Compound  Symmetry  Functional  Result
Li<sub>2</sub>MnSn<sub>2</sub>Ta<sub>4</sub>S<sub>9</sub>  R3m  LDA  spin-spiral rotation angle per unit length (generalized Bloch theorem) 358 ° per nm
Ba<sub>2</sub>SbI  R-3m  r²SCAN  enthalpy of formation -1.7 eV per atom